At the PBEsol level, SrAg<sub>2</sub> (space group Imma) shows an electronic DOS in a window of about ±0.2 eV centered on the Fermi energy of 0.355 states/eV per atom.

According to PBE+D3(BJ), a sheet of VOClBr (space group Imm2) (number of layers: 1) (remark: doubtful) has an E<sub>vac</sub> − E<sub>F</sub> of 5.93 eV.